First-principles data

## NbPt3 (space group P2_1/m), r²SCAN geometry, a < b < c setting
r2SCAN + Boltzmann transport with a constant mean free path results
remark: this method missed its lab check; the mean Hall coefficient's sign depends on the scattering that is assumed; so anisotropic that a polycrystal's value can lie far from the mean
orientationally averaged weak-field ordinary Hall coefficient at 295 K: -3.94 ×10⁻¹⁰ m³/C

## α-cristobalite SiO2(101) with 4.9 single silanols per nm², reaction O-Hf(NEtMe)3* + MeNH2 → O-Hf(NHMe)(NEtMe)2* + HNEtMe (co-reactant's ligand exchange; following O-H* + Hf(NEtMe)4 → O-Hf(NEtMe)3* + HNEtMe; the grafted Hf is bonded to one O and one OH of the surface), 1.63 nm² cell
HSE06-D3(BJ)//r2SCAN+rVV10 results
remark: not checked against measurements; other bonds change too
E(separated products) − E(separated reactants): -1.18 eV
pre-desorption reaction energy, from separated reactants to adsorbed products: -0.70 eV

## (110) facet of CuI, reaction Cu* + I* + 2 CO(g) → Cu vacancy + CuI(CO)2(g) at a top Cu atom (originally bonded to 3 I), 1.52 nm² supercell
rev-vdW-DF2//r2SCAN+rVV10 results
remark: not checked against measurements; includes a rearrangement of the surface; the vacancy's form may be peculiar to r2SCAN+rVV10
overall reaction energy, normalised to the number of atoms removed: 0.73 eV

## F interstitial defect in amorphous Ga2O3, site where it relaxes to a fluoride ion in charge state -1, F coordinated to two Ga atoms at 1.95 and 1.98 Å, E_F at the CBM, relative to ½F2
r2SCAN results
remark: a learned potential made the glass; not checked against measurements; one site in one model
energy of formation for charge state -1: -3.78 eV

## Σ13 (320)[001] symmetric tilt grain boundary in rutile TiO2
HSE06 results
remark: from thin grains and few k-points, so it can be tenths of an eV off; the two grains' band edges are offset, which narrows the gap; may depend on the cell's size
theoretical energy gap: 2.80 eV
highest occupied level relative to the bulk VBM: -0.21 eV
lowest unoccupied level relative to the bulk conduction band minimum: -0.35 eV

## the gas-phase reaction As(NHMe)3 → As(NHMe)2 + NHMe
a collision-limit estimate on CCSD(T)//PBE0-D3(BJ) results
remark: not checked against measurements
log10 k_∞ (s⁻¹), upper bound, 200 °C: -10.5
log10 k_∞ (s⁻¹), upper bound, 300 °C: -5.2
log10 k_∞ (s⁻¹), upper bound, 400 °C: -1.6

## the reaction COH* → OH* + C* on Si-terminated tetragonal MoSi2(112)
harmonic transition-state theory on rev-vdW-DF2 results
remark: this method missed its lab check on barriers
log₁₀ of the forward rate constant k_f (s⁻¹) at 200 °C: 1.6
log₁₀ of the forward rate constant k_f (s⁻¹) at 300 °C: 3.6
log₁₀ of the forward rate constant k_f (s⁻¹) at 400 °C: 4.9

## Ge(111), with one H on each top Ge atom, reaction Ge-H* + HfCl4 → Ge-HfCl3* + HCl (ligand exchange on a hydrogen-ended surface), 1.25 nm² cell
transition-state theory on rev-vdW-DF2//r2SCAN+rVV10 results
remark: not checked against measurements
log10 of the reaction rate per free site in s⁻¹ from the gas at 1 Torr and 100 °C: -16.7
log10 of the reaction rate per free site in s⁻¹ from the gas at 1 Torr and 200 °C: -12.9
log10 of the reaction rate per free site in s⁻¹ from the gas at 1 Torr and 300 °C: -10.3
log10 of the reaction rate per free site in s⁻¹ from the gas at 1 Torr and 400 °C: -8.5
lg(k/s⁻¹), adsorbed state → TS, at 100 °C: -9.5
lg(k/s⁻¹), adsorbed state → TS, at 200 °C: -4.8

## Br adsorbed on clean Al(110), coverage 8.9 nm⁻², 0.90 nm² supercell
r2SCAN+rVV10 results
remark: a rebuilt layer, which a real surface needn't reach
mean Bader charge before the modification, lifted surface Al bonded to 4 Br of the added atoms: -0.07 e
⟨q_Bader⟩ after modification, lifted surface Al bonded to 4 added Br: 2.37 e

## antipolar orthorhombic (Pbca) ZrO2 doped with 6.25 cat.% Ti, lattice-matched to the polar phase's (001) plane under +3% biaxial strain, own minimum-energy orientation, cation disorder from a single Zr30Ti2O64 SQS
r2SCAN+rVV10 results
mean net Bader charge of Ti: 2.34 e
mean net Bader charge of Zr: 2.69 e
mean net Bader charge of O: -1.33 e

## amorphous ternary oxide containing indium and zinc in a mole ratio of 1 to 1, O atom (bonded to 2 In and 2 Zn; to 2 In and 3 Zn without the defect; 2.92 Å from the defect) at an O vacancy (charge +2; the missing O was bonded to 1 In and 3 Zn; nearest metals Zn at 2.0 Å, Zn at 2.2 Å, Zn at 2.5 Å, In at 2.6 Å and Zn at 3.4 Å)
r2SCAN results
remark: such values missed their lab check; a learned potential made the glass
¹⁷O C_Q: 3.41 MHz
EFG tensor asymmetry: 0.40

## gas-phase reaction HCOOH → HCO + OH
r2SCAN-D4//PBE0-D3(BJ) results
remark: not checked against measurements
ΔH_rxn at 298 K: 446.6 kJ/mol

## GaN(10-10), with one F on each top Ga and one H on each top N, band of the bend of NH bonded to three Ga (12 modes per cell), 1.0 nm² surface cell
PBEsol results
remark: not checked against measurements
IR intensity per cell with the field normal to the surface: 8.4 km/mol

## Sc4NCl6 (space group Pbam), relaxed using the r2SCAN functional, c the shortest axis and b the longest
PBEsol results
ballistic conductance per unit area across the (001) plane: 0.278 ×10¹⁵ S/m²
ballistic conductance per unit area across the (100) plane: 0.0442 ×10¹⁵ S/m²
ballistic conductance per unit area across the (010) plane: 0.0438 ×10¹⁵ S/m²
ballistic conductance per unit area across the (110) plane: 0.0416 ×10¹⁵ S/m²
ballistic conductance per unit area across the (101) plane: 0.266 ×10¹⁵ S/m²
ballistic conductance per unit area across the (011) plane: 0.266 ×10¹⁵ S/m²

## AlN, P_{i}
r2SCAN with HSE06 band edges results
remark: a lower state may be missing; the host's gap may be too narrow
transition level ε(0/1+) measured from the VBM: 2.52 eV
transition level ε(0/1+) measured down from the CBM: 3.08 eV
transition level ε(1-/0) measured from the VBM: 3.57 eV
transition level ε(1-/0) measured down from the CBM: 2.03 eV

## PH adsorbed on Pt(111)
rev-vdW-DF2 results
nearest surface Pt distance from adsorbate P: 2.22 Å
internal P-H bond length of the adsorbate: 1.43 Å

## H_i near the interfaces of Hf0.5Zr0.5O2 with a SiO2 interlayer on Si(001), interface 1 (upper (001) face of Si, against SiO2), 1.0 Å deep in Si, 2 bonded Si neighbours when charged +1, 1 when charged -1
TASK results
remark: one site in one model; a lower state of another sort isn't counted; not converged with the cell's size; its depth differs with its charge; the same calculation in HSE06 missed its lab check
effective Hubbard correlation energy U of the defect at charge 0: -0.94 eV

## Zn–F bond cleavage in adsorbed ZnF on W(110), leaving Zn* and F*
r2SCAN+rVV10//rev-vdW-DF2 results
remark: the same calculation in rev-vdW-DF2 missed its lab check
reaction barrier measured from the adsorbed reactant: 0.18 eV

## the gas-phase protolysis MoF6 + (CH3)2NNH2 → Mo(CH3N(CH3)NH)F5 + HF
ωB97M-V//ωB97X-D3(BJ) results
remark: this method missed its lab check on activation energies
enthalpy of activation at 298 K (singlet pathway, from separated reactants): 27.2 kJ/mol

## Ta-doped SnO2 (P42/mnm, 6.25% of Sn sites substituted, 1.7×10²¹ cm⁻³), neutral dopants on a regular lattice, r2SCAN cell of the dopant-free crystal, SOC off
HSE06 on r2SCAN geometries results
remark: not checked against measurements
Fermi-surface band velocity as a fraction of the undoped band's, corrected for folding by the dopant superlattice: 0.85
spectral weight of the unfolded band at the Fermi surface: 73 %
projection of the band onto Ta atoms at the Fermi surface: 8.2 %
wavefunction weight of the undoped band on the replaced atom at k_F: 3.3 %

## Nb3Si2 (space group P4/mbm), r2SCAN lattice parameters and atomic positions
LAK + Boltzmann transport with a constant mean free path results
remark: not checked against measurements
transverse orbital magnetoresistance Δρ/ρ at Bλ = 100 T nm (averaged over three axes): 1.9 %
transverse orbital magnetoresistance Δρ/ρ at Bλ = 1000 T nm (averaged over three axes): 37 %
longitudinal orbital MR ratio [ρ(B) − ρ(0)]/ρ(0) at Bℓ = 100 T nm, three-axis mean: 0.83 %
longitudinal orbital MR ratio [ρ(B) − ρ(0)]/ρ(0) at Bℓ = 1000 T nm, three-axis mean: 12 %

## polar Pca2₁ HfO2 containing Mn on 9.38% of cation sites together with compensating O-site vacancies on 4.69% of O sites, unstressed, disorder represented by a single Hf29Mn3O61 quasirandom cell
r2SCAN+rVV10 results
remark: not checked against measurements; the polar phase is strongly distorted
a-axis lattice constant: 5.175 Å
lattice parameter b: 5.040 Å
c-axis length: 5.066 Å

## Ni5Ga3 (space group Cmmm), (110)-oriented top face, current lying in the (110) plane and normal to [001], single-crystalline, specularity p = 0, a axis shorter than b
r2SCAN + a Boltzmann size-effect model results
remark: not checked against measurements; its bulk resistivity comes from a calculation that missed its lab check
ρ(295 K) of a square wire, w = h = 5 nm: 38.9 μΩ cm
ρ(295 K) of a square wire, w = h = 10 nm: 26.4 μΩ cm
ρ(295 K) of a square wire, w = h = 20 nm: 20.1 μΩ cm

## hydroxylated monoclinic ZrO2(-111) with 4.5 bridging OH/nm², reaction O-H* + SiCl4 → O-SiCl3* + HCl (first ligand exchange), 1.33 nm² supercell
HSE06-D3(BJ)//r2SCAN+rVV10 results
remark: not checked against measurements
E_ads of the unreacted molecule (negative = bound): -2.35 eV
E(separated products) − E(separated reactants): -1.39 eV
reaction energy from separated reactants to separated products, best site found: -1.45 eV